Calculated properties

r2SCAN+U gives MnZrAs₂O₈ (I4̄m2) a bulk over shear modulus of 2.35, a longitudinal sound speed of 7.11 km/s, a transverse sound speed of 3.70 km/s, a mean sound speed of 4.14 km/s, a Debye temperature of 542 K and a minimum lattice thermal conductivity of 1.6 W/(m K).
r2SCAN+U predicts that MgCo₅P₈O₂₈ (P1̄) has a bulk over shear modulus of 1.87, a longitudinal sound speed of 5.07 km/s, a transverse sound speed of 2.83 km/s, a mean sound speed of 3.16 km/s, a Debye temperature of 398 K and a minimum lattice thermal conductivity of 1.1 W/(m K).
r2SCAN+U+rVV10 gives Fe₂Cs₃Br₉ (P6₃/mmc) a bulk over shear modulus of 1.79, a longitudinal sound speed of 2.49 km/s, a transverse sound speed of 1.41 km/s, a mean sound speed of 1.57 km/s, a Debye temperature of 146 K and a minimum lattice thermal conductivity of 0.29 W/(m K).
DFT (r2SCAN) predicts that Cu₃Pd₄Mg₂ (C2/m) (remark: metallic, and in good metals electrons carry most of the heat) has a bulk over shear modulus of 3.03, a longitudinal sound speed of 4.73 km/s, a transverse sound speed of 2.27 km/s, a mean sound speed of 2.55 km/s, a Debye temperature of 314 K and a minimum lattice thermal conductivity of 0.88 W/(m K).
DFT (r2SCAN) gives Ga₂InPtLa (P4/nmm) (remark: metallic, and in good metals electrons carry most of the heat) a bulk over shear modulus of 2.69, a longitudinal sound speed of 3.85 km/s, a transverse sound speed of 1.92 km/s, a mean sound speed of 2.15 km/s, a Debye temperature of 230 K and a minimum lattice thermal conductivity of 0.55 W/(m K).
r2SCAN+rVV10 gives rubidium tetrabromoaurate (RbAuBr₄) (P2₁/c) a bulk over shear modulus of 2.25, a longitudinal sound speed of 2.12 km/s, a transverse sound speed of 1.12 km/s, a mean sound speed of 1.25 km/s, a Debye temperature of 117 K and a minimum lattice thermal conductivity of 0.24 W/(m K).
DFT (r2SCAN) gives Ca3Ga2Al9 (Immm) (remark: metallic, and in good metals electrons carry most of the heat) a bulk over shear modulus of 1.87, a longitudinal sound speed of 5.89 km/s, a transverse sound speed of 3.29 km/s, a mean sound speed of 3.66 km/s, a Debye temperature of 401 K and a minimum lattice thermal conductivity of 0.94 W/(m K).
DFT (r2SCAN) predicts that GaMn₄Cr (C2/m) (remark: metallic, and in good metals electrons carry most of the heat) has a bulk over shear modulus of 1.50, a longitudinal sound speed of 5.00 km/s, a transverse sound speed of 2.97 km/s, a mean sound speed of 3.29 km/s, a Debye temperature of 401 K and a minimum lattice thermal conductivity of 1.0 W/(m K).
DFT (r2SCAN) predicts that Fe₃LaSi₂ (P6₃/mmc) (remark: metallic, and in good metals electrons carry most of the heat) has a bulk over shear modulus of 1.66, a longitudinal sound speed of 5.78 km/s, a transverse sound speed of 3.34 km/s, a mean sound speed of 3.71 km/s, a Debye temperature of 435 K and a minimum lattice thermal conductivity of 1.1 W/(m K).
r2SCAN+rVV10 gives CaSrBa₂Sb₂O (Immm) a bulk over shear modulus of 1.57, a longitudinal sound speed of 4.05 km/s, a transverse sound speed of 2.38 km/s, a mean sound speed of 2.64 km/s, a Debye temperature of 249 K and a minimum lattice thermal conductivity of 0.49 W/(m K).
DFT (r2SCAN) predicts that RhCo₃Fe₄ (P4/mmm) (remark: metallic, and in good metals electrons carry most of the heat) has a bulk over shear modulus of 1.92, a longitudinal sound speed of 6.23 km/s, a transverse sound speed of 3.46 km/s, a mean sound speed of 3.85 km/s, a Debye temperature of 501 K and a minimum lattice thermal conductivity of 1.4 W/(m K).
DFT (r2SCAN) gives GaNi₃Sr₂Ge₄ (P4̄m2) (remark: metallic, and in good metals electrons carry most of the heat) a bulk over shear modulus of 2.06, a longitudinal sound speed of 4.72 km/s, a transverse sound speed of 2.57 km/s, a mean sound speed of 2.86 km/s, a Debye temperature of 326 K and a minimum lattice thermal conductivity of 0.80 W/(m K).